Calculated properties

## a-InGaZnO (In:Ga:Zn = 1:4:1), O atom (neighbours Ga at 1.83 Å (which has 4 O), Ga at 1.97 Å (5 O), In at 2.16 Å (5 O); 3.82 Å from the defect) at an O vacancy (charge 0; the missing O was bonded to 1 Ga and 2 Zn; nearest metals Zn at 1.5 Å, Ga at 1.7 Å, Zn at 1.9 Å, Ga at 3.2 Å and In at 3.6 Å), broadening of 1 eV, energy axis shifted so the ZnO peak matches experiment
LAK with a full core hole on r²SCAN geometries results
remark: such values missed their lab check; a learned potential made the glass; includes a lasting rearrangement of the glass
onset energy of the oxygen K-edge NEXAFS spectrum at the 0.25 Mb level: 532.18 eV
center of mass of the O K-edge XAS spectrum between 528 and 548 eV: 538.57 eV
O K-edge XANES peak energy (peak 1 of 2): 534.7 eV
energy of the 2nd of 2 peaks in the O K-edge XANES: 538.9 eV

## gold (Fm-3m), Ca_Au at the (111) CTB
r²SCAN (VASP) results
Bader charge on Ca at the site closest to the fault plane: 1.4 e
minimum Ca–Au separation for the site nearest the fault plane: 2.960 Å
off-center displacement of Ca at the site closest to the fault plane: 0.00 Å
net atomic charge of Ca from Bader analysis, far from the fault: 1.4 e
shortest Ca–Au bond length far from the fault: 2.952 Å
off-center displacement of Ca far from the fault: 0.00 Å